First-principles data

Task: estimate the SevenNet-0 (machine-learned potential) result for Ga2GeS (I-42d).
Answer: bulk modulus B 42 GPa

Q: What does MACE-MPA-0 (machine-learned potential) give for Nb2VCr (Cmmm)?
A: The bulk modulus B is 195 GPa.